DFT results

harmonic transition-state theory on rev-vdW-DF2 gives the reaction CH3CH2I* → C2H5* + I* on Ir(111) precovered with 11.6 F per nm² (1.03 nm² cell) (remark: this method missed its lab check on clean surfaces' barriers) a 200 °C forward rate constant, log10(k/s⁻¹) of 9.3, a 300 °C forward rate constant, log10(k/s⁻¹) of 10.0, a 400 °C forward rate constant, log10(k/s⁻¹) of 10.5 and a log10 of the reverse rate constant in s⁻¹ at 300 °C, per site at unit coverages of 0.3.
harmonic transition-state theory on r²SCAN+rVV10//rev-vdW-DF2 predicts that the reaction Ru(EtCp)2* → Ru(cyclo[C(CH2CH3)CCHCHCH])(EtCp)* + H* on Ru(10-15) precovered with 5.9 CO per nm² (1.69 nm² cell) (remark: the same calculation in rev-vdW-DF2 missed its lab check on clean surfaces' barriers; an adsorbate's ring lies on the surface, and has nearly left its metal; the barrier may be too low, as DFT didn't follow the whole path; may be too fast, as any rise to the separated fragments isn't counted) has a 200 °C forward rate constant, log10(k/s⁻¹) of 11.6, a 300 °C forward rate constant, log10(k/s⁻¹) of 11.9 and a 400 °C forward rate constant, log10(k/s⁻¹) of 12.0.